Formula  Symmetry  Functional  E_form [eV/atom]
Ca2ZrSnN4  P2/m, #10  HSE06  -0.96